Relaxed structures from a DFT study of interstitial F near the interface of amorphous HfO2 on amorphous InGaZn4O7

They can include metastable forms and reference structures, such as a clean host or a free molecule. Learned potentials proposed many of the starting structures, and made any amorphous part.

A periodic cell (FGa22Hf80In22O314Zn88, charge -1), relaxed in HSE06:
527
Lattice="11 11 0 -11 11 0 0 0 26.5684" pbc="T T T"
O -6.608 8.609 0.115
O 4.388 8.608 0.134
O -0.052 7.109 0.533
O -0.053 18.105 0.536
O 2.943 6.479 0.658
O 2.946 17.474 0.652
In 1.473 2.502 0.845
In 1.482 13.503 0.843
O -4.224 8.958 0.9
O 6.774 8.959 0.914
O -1.279 9.494 0.86
O -1.281 20.486 0.881
Zn 0.169 10.779 1.047
Zn -3.655 7.093 1.085
Zn -3.656 18.093 1.097
Zn 0.16 21.779 1.055
O -4.823 5.54 1.304
O -4.829 16.539 1.309
Zn -8.131 8.364 1.436
Zn -5.08 12.782 1.398
Zn 5.914 12.771 1.409
O 1.288 4.463 1.456
Zn 2.867 8.365 1.457
O -9.126 9.964 1.461
O 1.866 9.96 1.506
In -3.009 10.498 1.55
O -5.826 10.971 1.491
O 5.16 10.965 1.511
O 1.286 15.465 1.455
In 7.989 10.494 1.569
O -0.12 1.567 2.027
Zn 4.432 6.036 1.966
O -0.119 12.577 2.007
Zn 4.438 17.035 1.962
Zn -7.667 11.065 2.136
Zn -0.816 7.918 2.161
Zn 3.325 11.064 2.174
Zn -0.818 18.91 2.174
O -3.165 12.422 2.268
O 7.834 12.414 2.286
Zn 5.536 9.146 2.502
Zn -5.464 9.154 2.488
O -8.361 12.862 2.457
O 2.636 12.869 2.467
O -2.077 4.105 2.644
O -5.573 14.208 2.578
O 5.417 14.224 2.55
Zn -4.061 4.355 2.678
O -2.552 7.22 2.75
Ga -1.685 13.358 2.74
O -2.092 15.119 2.662
Zn -4.073 15.366 2.694
Ga -1.684 2.344 2.763
O -2.558 18.229 2.767
O -6.765 7.812 2.864
O 4.24 7.804 2.881
Zn 1.499 5.17 3.193
Zn 1.5 16.187 3.188
O 3.476 5.406 3.593
O 0.133 6.5 3.642
O 7.053 9.946 3.577
O -3.936 9.95 3.554
O 3.48 16.419 3.588
O 0.137 17.53 3.629
Zn 1 1.83 3.719
Zn 0.996 12.855 3.718
In -7.245 14.204 3.711
In 3.767 14.215 3.71
O -0.741 9.161 3.894
O -0.754 20.188 3.934
O -6.988 10.592 3.987
O 3.984 10.599 4.027
In -1.918 5.677 4.089
In -1.932 16.693 4.108
Zn -2.781 8.625 4.346
O 1.747 3.518 4.41
Zn 8.21 8.633 4.382
Zn -5.191 11.239 4.379
Zn 5.791 11.201 4.43
O 1.758 14.538 4.412
O -1.041 1.877 4.508
O 2.192 8.348 4.546
O -1.036 12.883 4.473
O -3.855 4.854 4.59
Ga 3.62 7.026 4.616
O -3.884 15.872 4.612
Ga 3.617 18.051 4.6
O 2.197 19.388 4.553
Zn -0.863 10.938 4.692
Ga 0.411 7.952 4.754
Zn 10.099 10.946 4.766
Ga 0.416 18.97 4.76
O -5.97 13.077 5.025
O 5.057 13.085 5.01
Ga -8.24 10.052 5.148
O -9.703 11.318 5.102
O 1.248 11.28 5.079
Ga 2.731 10.02 5.165
Zn -4.623 14.369 5.484
Zn 6.414 14.361 5.497
O -2.669 7.188 5.62
O -2.697 18.181 5.64
O -5.91 7.402 5.66
O 5.07 7.376 5.691
O -0.921 4.947 5.832
O -0.913 15.97 5.829
Zn 1.075 4.674 5.881
Zn 1.087 15.685 5.887
Zn -4.422 6.152 6.036
Zn -1.424 3.055 6.115
O -2.043 10.472 6.14
Zn -1.419 14.076 6.069
Zn -4.455 17.141 6.083
O 2.409 6.085 6.202
O 8.919 10.453 6.21
O 2.424 17.143 6.161
O 5.993 10.848 6.423
O -4.942 10.881 6.369
O 0.118 7.952 6.564
Ga 1.175 12.319 6.641
O 0.116 18.928 6.561
Ga 1.212 1.357 6.658
Zn -5.593 9.005 6.697
Zn 4.659 12.356 6.74
O -3.209 13.444 6.735
Zn 5.346 8.943 6.822
O -7.638 9.544 6.849
Zn -6.302 12.322 6.764
O 7.783 13.406 6.78
O 5.432 15.563 6.825
O 0.491 3.002 6.912
O 3.279 9.429 6.858
O 0.463 13.971 6.868
O -5.638 15.487 6.875
Ga -3.278 11.54 6.955
Ga 7.661 11.497 7.019
In -1.475 6.566 7.277
O 2.852 12.045 7.325
In -1.527 17.586 7.304
Zn -0.774 9.595 7.363
O -8.12 12.153 7.414
Zn 3.767 16.347 7.367
Zn -0.741 20.571 7.397
Zn 3.728 5.311 7.458
Zn 2.047 7.691 7.526
Zn 2.017 18.645 7.535
O 0.161 0.308 7.734
O 0.172 11.299 7.789
O -3.265 5.536 7.914
O -3.366 16.52 7.933
O -4.596 8.383 8.306
O 6.351 8.281 8.383
Ga 2.721 10.445 8.445
Ga -8.286 10.466 8.448
In -4.401 14.673 8.412
In 6.586 14.704 8.433
O -5.74 13.038 8.5
O 5.152 13.129 8.453
Zn 0.658 14.918 8.639
O 2.596 15.253 8.621
Zn 0.684 3.903 8.705
O -0.252 5.606 8.717
O -1.601 8.417 8.73
O -0.374 16.543 8.704
O -1.563 19.37 8.715
O 3.507 6.866 8.761
O 7.56 11.232 8.846
O -3.266 11.296 8.768
O 3.536 17.902 8.803
O 1.51 20.095 8.784
O 2.645 4.154 8.912
O 1.49 9.114 8.856
Zn -7.662 13.358 9.217
Zn 3.318 13.495 9.199
Zn -6.319 8.346 9.375
Ga 0.294 0.904 9.482
In -4.119 6.505 9.523
O 4.233 10.152 9.525
Zn 5.707 11.532 9.485
Ga 0.401 11.949 9.511
Zn 4.634 8.265 9.598
O -6.761 10.24 9.574
Zn -5.257 11.565 9.621
In -4.224 17.478 9.57
O -0.184 2.599 9.823
In -3.299 9.383 9.786
O 2.236 11.871 9.842
O -0.151 13.628 9.834
In 7.85 9.276 9.856
O -8.893 11.742 9.85
O 5.528 15.98 9.886
O -5.617 15.939 10.044
In -0.089 8.955 10.232
In 3.479 16.39 10.319
In 0.093 19.906 10.331
In 3.334 5.549 10.425
O 10.211 10.814 10.402
O -0.767 10.918 10.426
O -3.64 14.122 10.393
O 7.411 14.148 10.376
Ga -0.688 16.926 10.448
Ga -0.665 5.943 10.45
Zn -2.754 12.36 10.455
Zn 8.172 12.375 10.554
O -4.909 7.976 10.784
O -2.56 17.065 10.824
O -2.502 6.137 10.868
O 6.278 8.055 10.898
O 0.713 18.012 10.928
O -6.905 13.109 11.049
O 3.546 14.383 10.978
O 0.523 7.194 11.074
O -4.119 10.996 11.097
O 5.246 12.187 11.224
O 7.58 10.715 11.401
Zn 5.515 14.151 11.376
Zn -5.427 14.385 11.364
O -2.071 8.92 11.467
In -7.645 10.933 11.525
In 3.487 10.979 11.498
O -1.737 19.6 11.461
Zn -2.515 4.248 11.611
O 3.785 7.302 11.598
Zn -2.585 15.261 11.624
O -0.485 4.6 11.706
O -0.607 15.593 11.745
Zn -0.179 2.654 11.773
Zn -0.232 13.687 11.777
O -9.338 9.707 11.926
O 1.688 9.946 11.962
O 2.442 4.707 12.145
Zn 2.081 8.073 12.098
O 3.762 17.705 12.071
Zn 2.105 18.809 12.145
Zn 9.345 10.498 12.195
Zn -1.512 10.653 12.238
O -1.913 12.628 12.28
O 9.139 12.795 12.296
Ga -5.805 7.868 12.444
Zn -8.219 13.688 12.382
Zn -2.655 7.402 12.518
Ga 5.246 8.017 12.538
O -6.297 9.628 12.538
Zn 2.717 13.643 12.499
F 1.974 15.818 12.495
Zn -2.685 18.311 12.495
O 4.778 9.785 12.692
Zn 6.29 11.052 12.77
Zn -4.672 10.764 12.94
O 1.086 1.825 12.965
O 0.976 12.917 13.027
Zn 0.607 5.513 13.074
O -5.835 15.001 13.2
O 5.169 15.021 13.212
Zn 0.256 16.594 13.247
O 6.564 7.02 13.393
O -4.441 7.062 13.392
O -7.156 11.868 13.437
O 3.679 12.066 13.426
O -2.769 4.193 13.564
O -2.825 15.114 13.56
O 1.475 7.192 13.713
Zn -9.966 10.857 13.66
Zn 1.122 10.919 13.685
Zn 3.568 16.15 13.707
Zn 3.503 4.962 13.804
O -4.43 12.6 13.811
O 1.343 18.22 13.804
Zn -4.472 5.122 13.935
O -1.409 6.716 13.874
O -0.767 10.015 13.88
O 6.592 12.696 13.881
Ga -2.72 13.29 13.858
Ga 8.321 13.354 13.867
O -1.43 17.654 13.923
O -0.832 21.046 13.871
Zn -4.498 16.098 13.984
Zn -0.204 8.171 14.296
O -3.849 9.615 14.301
O 2.964 3.104 14.4
O 7.096 9.612 14.35
O 2.946 14.281 14.438
Zn -0.301 19.212 14.351
O -0.046 4.311 14.63
Zn -6.927 10.23 14.616
Zn 4.124 10.295 14.596
O 4.51 8.117 14.679
Hf -6.162 13.196 14.707
Hf 4.819 13.296 14.694
O -6.511 8.222 14.792
O -0.149 15.276 14.762
O -8.84 9.778 14.917
O 2.241 9.771 14.92
Hf 1.112 2.691 14.989
Hf 1.124 13.745 15.02
O -1.708 12.55 15.197
O 9.314 12.588 15.208
Hf -1.712 5.303 15.329
Hf 2.595 7.731 15.405
Hf -2.252 10.353 15.369
Hf 8.689 10.373 15.355
Hf -1.772 16.289 15.448
Hf 2.538 18.756 15.434
O 3.021 5.741 15.497
Hf -4.503 7.883 15.512
Hf 6.507 7.903 15.488
O 3.071 16.806 15.494
O -3.734 5.942 15.6
O -10.067 11.878 15.61
O 0.992 11.899 15.606
O -3.767 16.927 15.63
O 4.766 11.696 15.993
O 0.644 7.971 16.119
O -2.527 8.382 16.107
O -6.226 11.686 16.053
O -5.94 14.767 16.055
O 5.084 14.795 16.077
O -2.515 19.355 16.086
O -2.802 3.819 16.245
O 0.608 18.995 16.183
O -2.855 14.781 16.261
O -0.74 10.03 16.612
O -3.454 11.458 16.576
O 7.527 11.503 16.564
O -0.804 21.043 16.623
O 1.814 3.312 16.804
O 1.827 14.342 16.846
Hf -9.738 10.299 16.871
Hf 1.318 10.298 16.856
O 5.329 6.532 17.046
O -5.62 6.563 17.031
O -5.118 9.102 17.029
O 5.851 9.099 16.997
O -1.179 6.058 17.127
Hf 3.354 4.632 17.189
O -8.133 8.781 17.219
O 2.899 8.753 17.193
Hf -2.281 13.079 17.233
Hf 8.731 13.111 17.218
Hf 3.382 15.662 17.158
O -1.208 17.062 17.205
Hf -4.408 4.75 17.373
Hf -0.907 8.065 17.437
Hf -4.454 15.72 17.392
Hf -0.949 19.088 17.467
Hf -5.15 11.064 17.692
Hf 5.836 11.079 17.66
O -0.754 3.538 18.06
O -9.085 11.708 18.085
O 1.926 11.715 18.088
O -0.774 14.521 18.061
Hf -6.536 7.932 18.181
Hf 4.464 7.916 18.192
O -0.874 1.063 18.312
O -0.869 12.044 18.311
O -3.778 13.836 18.343
O 7.234 13.875 18.327
O 2.965 6.229 18.379
O 2.983 17.244 18.367
Hf 0.886 2.31 18.519
Hf 0.893 13.318 18.524
O -6.134 15.238 18.529
O 4.886 15.28 18.524
O 0.335 9.388 18.627
O 0.257 20.432 18.661
O -3.318 5.837 18.754
O -3.363 16.789 18.766
O -2.24 8.659 18.918
O -2.303 19.672 18.918
O -6.278 9.872 18.978
O 4.729 9.881 18.962
O -3.525 11.262 19.038
O 7.467 11.276 19.018
O 2.311 3.798 19.206
Hf -1.444 5.116 19.191
O -5.925 12.472 19.234
O 5.074 12.49 19.2
O 2.311 14.807 19.236
Hf -1.492 16.085 19.213
O 0.301 6.851 19.357
O 0.339 17.905 19.39
Hf -1.652 10.601 19.571
Hf 9.343 10.609 19.568
O -5.384 7.422 19.834
O 5.618 7.432 19.85
Hf 1.834 5.667 20.116
Hf -6.834 14.205 20.117
Hf 4.177 14.231 20.094
Hf 1.841 16.685 20.112
Hf -3.348 7.671 20.278
Hf 7.64 7.693 20.312
Hf -3.816 12.964 20.329
Hf 7.194 12.982 20.3
O -2.359 3.631 20.374
Hf 1.054 8.756 20.363
O -2.374 14.616 20.387
Hf 1.038 19.754 20.37
O 0.617 1.994 20.524
Hf 4.343 10.966 20.549
O 0.615 12.996 20.524
O -8.623 10.3 20.567
O 2.386 10.3 20.56
Hf -6.666 10.948 20.571
O -0.066 4.666 20.735
O 2.73 7.562 20.674
O -0.081 15.674 20.728
O 2.73 18.57 20.687
O 8.963 12.118 20.845
O -2.024 6.397 20.935
O -2.032 12.109 20.855
O -2.028 17.403 20.927
O -0.133 10.328 21.045
O -5.119 14.395 21.12
O 5.889 14.398 21.113
O -0.142 21.332 21.062
O 3.551 4.964 21.207
O -7.685 12.645 21.2
O 3.318 12.657 21.174
O 3.573 15.996 21.206
O -2.657 9.502 21.285
O 8.34 9.509 21.292
O -4.86 11.5 21.443
O 6.142 11.515 21.426
Hf -1.007 2.729 21.571
Hf -1.004 13.723 21.576
Hf -6.317 7.363 21.672
Hf 4.678 7.389 21.685
Hf -9.441 11.697 21.841
Hf 1.572 11.703 21.831
O -6.298 9.423 21.903
O 4.695 9.446 21.9
O -4.296 7.967 22.148
O -0.052 7.976 22.061
O -0.056 18.979 22.072
O 6.694 7.992 22.172
O 1.39 5.922 22.327
O 1.388 16.918 22.323
Hf -0.788 5.884 22.468
Hf -0.787 16.888 22.464
O -5.252 5.872 22.649
O 5.742 5.882 22.638
Hf -4.407 10.015 22.709
Hf 6.574 10.049 22.723
O -3.162 13.522 22.669
O 7.854 13.526 22.674
Hf -1.126 9.847 22.838
O -0.174 1.149 22.946
O -0.163 12.149 22.94
Hf -1.13 20.854 22.851
O 1.731 3.25 22.977
O -9.38 9.72 23.013
O 1.624 9.719 22.997
O 1.731 14.252 22.974
Hf -4.466 15.065 22.97
Hf 6.539 15.054 22.968
Hf 2.952 15.674 23.15
O -0.707 3.932 23.194
Hf 2.948 4.673 23.157
O -0.711 14.934 23.192
O -2.728 5.476 23.433
O 3.557 7.254 23.37
Hf 1.532 7.706 23.448
O -2.733 16.485 23.43
O 3.563 18.243 23.367
Hf 1.54 18.705 23.444
O -2.724 10.871 23.554
O 8.271 10.875 23.564
O -6.383 14.48 23.635
O 4.617 14.473 23.628
O -2.171 8.257 23.775
O -8.659 11.984 23.787
O 2.359 11.983 23.771
O -2.171 19.259 23.785
Hf -3.899 7.062 24.087
Hf -3.9 18.073 24.096
O -5.278 11.586 24.233
O 5.726 11.584 24.226
Hf 0.534 2.457 24.489
O -0.042 6.719 24.466
O -4.939 8.881 24.491
O 6.047 8.885 24.505
Hf 0.535 13.459 24.487
O -0.039 17.719 24.467
Hf -3.251 12.496 24.637
O -0.221 9.657 24.724
Hf 7.752 12.5 24.654
O -0.23 20.667 24.743
Hf -6.948 12.873 24.846
Hf 4.056 12.871 24.843
Zn -1.866 4.129 24.889
O 2.457 5.664 24.875
Zn -1.868 15.127 24.887
O 2.46 16.654 24.871
Hf -9.168 10.422 25.005
Hf 1.836 10.425 24.984
O -3.824 14.57 24.96
O 7.175 14.568 24.963
O -1.465 2.091 25.11
O -1.466 13.091 25.096
O -5.409 6.113 25.253
O 5.587 6.116 25.251
O 2.149 8.409 25.264
O 2.145 19.4 25.264
Hf -7.102 7.147 25.472
Hf 3.895 7.156 25.478
O 2.393 2.893 25.593
Hf -1.153 8.089 25.629
O 2.394 13.887 25.591
Hf -1.149 19.086 25.634
O -0.018 4.101 25.727
O -7.339 11.015 25.746
O 3.661 11.011 25.742
O -0.017 15.099 25.724
O -2.808 6.985 25.892
O -2.811 17.991 25.902
O 0.81 0.875 26.05
Hf -5.441 10.174 26.049
O 0.816 11.869 26.038
Hf 5.553 10.172 26.066
O -3.716 11.376 26.299
O 7.276 11.377 26.314
Zn -5.102 15.395 26.254
Zn 5.898 15.389 26.258
Hf 1.085 5.63 26.399
O -5.896 13.595 26.362
O 5.11 13.584 26.359
Hf 1.086 16.631 26.395
